Computed values

When Ca6Si2NF in Fm-3m is calculated with DFT-r2SCAN, the threshold energy for strong absorption (10 per micrometer) is 1.186 eV, the reflectivity at 589 nm is 35.64 %, the n(589 nm) is 3.456, the optical constant k at λ = 589 nm is 1.275, the n(193 nm) is 0.848 and the optical constant k at λ = 193 nm is 1.619.
We ran GW (G0W0@PBEsol) on AlB3N2P2 in Cm and found that its threshold energy for strong absorption (10 per micrometer) is 3.309 eV, its reflectivity at 589 nm is 21.05 %, its n(589 nm) is 2.696, its optical constant k at λ = 589 nm is 0.000, its n(193 nm) is 2.567 and its optical constant k at λ = 193 nm is 1.327.
When Sr4SnPbS6 in C2 is calculated with B3PW91, the threshold energy for strong absorption (10 per micrometer) is 3.391 eV, the reflectivity at 589 nm is 20.03 %, the n(589 nm) is 2.620, the optical constant k at λ = 589 nm is 0.000, the n(193 nm) is 1.704 and the optical constant k at λ = 193 nm is 1.731.
When HfO2 in Pbcn is calculated with DFT-PBEsol, the threshold energy for strong absorption (10 per micrometer) is 5.350 eV, the reflectivity at 589 nm is 14.86 %, the n(589 nm) is 2.255, the optical constant k at λ = 589 nm is 0.000, the n(193 nm) is 2.864 and the optical constant k at λ = 193 nm is 1.557. Experiment gives HfO2 (phase not stated) a refractive index of 1.95 (infrared).